DFT results

Q: What does r²SCAN+rVV10 give for PhSH adsorbed on α-cristobalite SiO2(101) with 4.9 single silanols per nm² (molecular adsorbate, areal density 0.61 nm⁻²) (remark: this method missed its lab check)?
A: The adsorption energy, negative when adsorption is favourable is -0.72 eV.